a shorted capacitor of tetragonal (P4mm) PbTiO3 (001) between Pt(001) electrodes, 17 cation planes thick, ending in TiO2, fcc Pt strained to fit the film, abrupt single-domain model, with Hf in place of all the outermost cations at its top interface, polarized away from the top interface by r2SCAN+rVV10 (remark: not checked against measurements) => out-of-plane electric field in the film (negative if it opposes the polarization) -0.1 MV/cm
SiC (polytype 3C, space group F-43m, dopant Ge, C-site dopant occupancy 6.25%, concentration 3.0×10²¹ cm⁻³), neutral dopants in a periodic supercell, undoped r2SCAN lattice parameters, without SOC by r2SCAN meta-GGA (remark: not checked against measurements) => band velocity relative to the undoped band's (corrected for the array's band folding, conduction band, at the level that one electron per dopant would reach) 1, spectral weight kept by the unfolded band (conduction band, at the level that one electron per dopant would reach) 89 %, share of the band on Ge (conduction band, at the level that one electron per dopant would reach) 5.0 %, share of the band on the replaced atom before doping (conduction band, at the level that one electron per dopant would reach) 1.5 %
hexagonal BN (boron nitride) in P63mc, shear displacement of 1/3[-12-10] across the (10-10) slip plane, slip between the closely spaced atomic planes, d = 0.73 Å by HSE06 on r2SCAN geometries (remark: not checked against measurements) => unstable stacking fault energy (relaxed only along the normal) 4788 mJ/m²
clean (110) facet of W, MoCl5 adsorbed on a full inhibitor layer of diethyl disulfide (bound by Et2S2 → 2 C2H5S*; 2.7 per nm²), less one molecule per cell,, A = 1.48 nm² per cell by transition-state theory on r2SCAN+rVV10 (remark: not checked against measurements; the inhibitors move aside, over an unknown barrier; with estimated vibrations) => Arrhenius activation energy of molecular desorption (400 °C) 6.74 eV, log10 of the prefactor of molecular desorption in s⁻¹ (400 °C) 18.7, log10 of the rate constant of molecular desorption in s⁻¹ (250 °C) -46.2, log10 of the rate constant of molecular desorption in s⁻¹ (400 °C) -31.8, log10 of the rate constant of molecular desorption in s⁻¹ (550 °C) -22.6
gas-phase dissociative ionization e⁻ + Si(OH)(OEt)3 → Si(OH)(OEt)2⁺ + OEt + 2 e⁻ by PBE0-D3(BJ)//ωB97X-D3(BJ) (remark: not checked against measurements; a structure keeps a stray imaginary mode) => thermochemical threshold energy at 0 K 11.13 eV
amorphous oxide with a metal composition of In:Ga:Zn = 1:3:6, O atom (bonded to 1 Ga and 3 Zn; 3.34 Å from the defect) at interstitial H (charge -1; as a hydroxyl; nearest metals Zn at 2.4 Å, Zn at 2.4 Å, Zn at 2.6 Å, Zn at 2.7 Å and In at 2.7 Å) by r2SCAN meta-GGA (remark: such values missed their lab check; a learned potential made the glass; it may ionize in a larger cell; metals trap two of the electrons, and in HSE06 such forms are almost never as stable as charge +1) => quadrupole coupling C_Q of ¹⁷O -1.61 MHz, field-gradient asymmetry η 0.21
amorphous In-Ga oxide (In:Ga = 1:1), O atom (bonded to 1 In and 3 Ga; 3.47 Å from the defect) at interstitial H (charge -1; as H on metal; nearest metals Ga at 1.6 Å, In at 1.8 Å, Ga at 3.3 Å, In at 3.3 Å and In at 3.5 Å) by HSE06 on r2SCAN geometries (remark: such values missed their lab check; a learned potential made the glass; usually not the lowest form at this charge; includes a lasting rearrangement of the glass) => quadrupole coupling C_Q of ¹⁷O 1.95 MHz
CO adsorbed on Si-terminated tetragonal MoSi2(112), in-plane cell area 1.24 nm² by rev-vdW-DF2 (remark: at best metastable in rev-vdW-DF2; lies above a mixture of thinner and denser layers in rev-vdW-DF2) => work function (12.9 per nm²) 5.84 eV, mean Bader charge per adsorbate (12.9 per nm²) -0.94 e
CH2N adsorbed on N-terminated ε-TaN(10-11) by rev-vdW-DF2 => shortest bond from adsorbate C to surface Ta 2.32 Å, shortest bond from adsorbate H to surface Ta 2.21 Å, shortest bond from adsorbate N to surface Ta 2.16 Å, longest C-H bond length within the adsorbate 1.14 Å, C-N bond length within the adsorbate 1.42 Å
amorphous oxide with a metal composition of In:Ga:Zn = 5:1:6, Zn atom (neighbours O at 1.93, 1.96, 2.16 and 2.30 Å; H at 1.65 Å; nearest metal Zn at 2.95 Å; 1.65 Å from the defect) at an O vacancy holding two H (charge +2; as one H on metal and a hydroxyl; the missing O was bonded to 1 In and 3 Zn; nearest metals Zn at 1.8 Å, In at 2.0 Å, Zn at 2.4 Å, Zn at 2.4 Å and In at 3.6 Å) by r2SCAN meta-GGA (remark: not checked against measurements; a learned potential made the glass; includes a lasting rearrangement of the glass; without the cell's charged background, about 0.2 eV higher per unit of positive charge; with the core hole its sign may differ) => initial-state Zn 1s binding-energy shift (relative to its element's mean in the defect-free film) 0.39 eV, initial-state Zn 1s binding-energy shift (relative to the same atom without the defect) 0.73 eV
one Pt atom on free-standing monolayer 1H-MoSe2 with a vacancy of one Mo and all its six Se neighbours by HSE06+rVV10 on r2SCAN+rVV10 geometries (remark: the same calculation in r2SCAN+rVV10 missed its lab check; the empty opening is metastable) => binding energy (at its deepest site, against the free atom, positive if bound) 6.48 eV, energy relative to an adatom on the pristine sheet (at its deepest site) -3.64 eV
dipolar dissociation (DD) channel e⁻ + BrF4 → F⁻ + [BrF3]⁺ + e⁻ (gas phase) by PBE0-D3(BJ)//ωB97X-D3(BJ) (remark: not checked against measurements) => thermochemical threshold energy at 0 K 9.90 eV
gas-phase oxidative addition Ru(CH3)Cp(CO) + NH3 → RuH(CH3)(NH2)Cp(CO) by transition-state theory with Eckart tunneling on ωB97M-V//ωB97X-D3(BJ) (remark: this method missed its lab check on rates; may be far slower at low pressure) => log10 of the reaction probability per collision (100 °C, high-pressure limit) -11.8, log10 of the reaction probability per collision (200 °C, high-pressure limit) -10.4, log10 of the reaction probability per collision (300 °C, high-pressure limit) -9.4, log10 of the reaction probability per collision (400 °C, high-pressure limit) -8.7
gas-phase reaction MoO2Br2 + HOSiH2OSiH2OH → MoO2(OSiH2OSiH2OH)Br + HBr, second reactant: a molecular model of a pair of neighbouring silanols; surface modeled: silica by ωB97M-V//ωB97X-D3(BJ) (remark: not checked against measurements; a proton relay through the neighboring OH wasn't searched, and can be far lower; another of the model's groups binds in the highest saddle, which may lie too low) => activation enthalpy at 298 K (from separated reactants, singlet path) -1.2 kJ/mol
amorphous In-Ga-Zn oxide (In:Ga:Zn = 1:2:1), Ga atom (bonded to 5 O at 1.85 to 2.09 Å), defect-free, quenched sample 3 by r2SCAN with semicore states (remark: such values missed their lab check; a learned potential made the glass) => quadrupole coupling C_Q of ⁷¹Ga 17.3 MHz
low-density a-InGaZnO4 model with ρ = 5.24 g·cm⁻³, Ga atom (neighbours O at 1.82, 1.84 and 1.86 Å; H at 1.60 Å; nearest metal Ga at 3.09 Å; 1.6 Å from the defect) at an O vacancy holding one H (charge +1; as H on metal; the missing O was bonded to 2 In and 1 Ga; nearest metals Ga at 1.8 Å, In at 2.3 Å, In at 2.4 Å, Ga at 3.3 Å and In at 3.4 Å) by r2SCAN ΔSCF (remark: not checked against measurements; a learned potential made the glass; without the cell's charged background, about 0.2 eV higher per unit of positive charge) => core-level Ga 2p binding-energy shift (relative to its element's mean in the defect-free film) 0.03 eV
α-nickel diarsenide, crystal structure from r²SCAN, cell edges a, b, c in order of increasing length by r2SCAN meta-GGA => product ρλ of resistivity and mean free path (constant mean free path, along a) 65.0 ×10⁻¹⁶ Ω m², product ρλ of resistivity and mean free path (constant mean free path, along b) 59.2 ×10⁻¹⁶ Ω m², product ρλ of resistivity and mean free path (constant mean free path, along c) 45.3 ×10⁻¹⁶ Ω m², product ρλ of resistivity and mean free path (constant mean free path, from the conductivity's mean over directions) 55.2 ×10⁻¹⁶ Ω m²
Si–Ge hydrolysis (cluster: SiH2(OH)-Ge(GeH3)3, model for: SiGe, reagent and solvent: water), direct reaction in pure water with 3 more waters included explicitly, no intermediate adduct by PBE0-D3(BJ)/SMD//B3LYP-D4 (remark: this method missed its lab check; the change with temperature is unreliable; ωB97M-V's barriers for Ge and SiGe are far above those from measured etch rates) => log10 of the Eyring rate per bond in s⁻¹ (80 °C, in pure water) 1.8, log10 of the Eyring rate per bond in s⁻¹ (160 °C, in pure water) 2.4
low-cristobalite SiO2 (101) facet terminated by single silanols at 4.9/nm², C atom (in C12H15HfS; bonded to 3 H and C; one of 2 alike) of the adsorbed product of the step O-Hf(MeCp)2(OMe)* + H2S → O-Hf(MeCp)2(SH)* + MeOH (earlier: Hf(MeCp)2Me(OMe) binds at O-H and loses Me as CH4), surface concentration Γ = 0.61 nm⁻² by r2SCAN on r2SCAN+rVV10 geometries (remark: the product may have lower forms) => Bader charge of C (ground state) 0.04 e, Bader charge of C (with the core hole, counting its charge) -1.15 e, adsorbate's gain of Bader electrons with the core hole (which overstates the charge transfer) 0.05, range of the initial-state C 1s shifts over the like atoms (highest less lowest) 0.18 eV
wurtzite Al0.67Sc0.33N with Zn on 8.33% of the cation sites and Ti on 8.33% of the cation sites, stress-free, one quasi-random Al24Sc16Ti4Zn4N48 cell by r2SCAN+rVV10 => density 3.671 g/cm³, effective polar phonon frequency (perpendicular to c) 591 cm-1, effective polar phonon frequency (along c) 443 cm-1
isolated neutral Se–La diatomic system, lowest-energy state found, separate α and β spatial orbitals by scalar-relativistic Hartree-Fock (remark: unlike r2SCAN's) => net number of unpaired spins (0.7 Å apart) 5, net number of unpaired spins (0.9 Å apart) 3, net number of unpaired spins (1 Å apart) 3, net number of unpaired spins (1.5 Å apart) 3
bare C54-TiSi2(001), surface Ti atom (bonded to H and 8 Si, and to Si of the adsorbate; level with the adsorbate-free surface's top heavy atom) beside reacted SiH2I2 (split into SiH2 (on Si and Ti) and 2 × I (on Ti)), coverage 0.64 per nm² by r2SCAN on r2SCAN+rVV10 geometries (remark: the thin slab distorts; the surface is metastable, as it has a lower form; other products may be lower) => Bader charge of Ti (ground state) 1.29 e, Bader charge of Ti (with the core hole, counting its charge) 0.88 e
isolated neutral B–Mg diatomic system, Φ = V/VC, with VC the bare-nucleus Coulomb repulsion, lowest electronic state found by scalar-relativistic r2SCAN (remark: not checked against measurements) => screening function (0.3 Å apart) 0.240, screening function (0.35 Å apart) 0.201, screening function (0.4 Å apart) 0.167, screening function (0.45 Å apart) 0.138, screening function (0.5 Å apart) 0.114, screening function (0.6 Å apart) 0.0786
polar orthorhombic ZrO2 with Ce substituting for 6.25% of the cations, epitaxially strained to the (111) plane of the polar phase at +3% biaxial strain, in its own lowest-energy orientation, single Zr30Ce2O64 SQS by HSE06 on r2SCAN+rVV10 geometries (remark: not checked against measurements) => calculated band gap (counting any defect levels) 3.9 eV